Calculated properties

According to DFT-PBEsol, Ag₄GeSiSb₄ (No. 38) (remark: doubtful) has a cell parameter a of 12.75 Å.